DFT results

Rb2CeTe3O12 [R-3m, no. 166] by r2SCAN + spin-orbit coupling => hole-band spin splitting 0.00 meV, α (VB spin splitting) 0.00 eV Å, CB spin splitting 0.00 meV, coefficient α of the linear-in-k spin splitting in the conduction band 0.00 eV Å
Nb2Rh2InSb [I-42d] by r2SCAN + spin-orbit coupling => hole-band spin splitting 0.00 meV, α (VB spin splitting) 0.06 eV Å, CB spin splitting 0.00 meV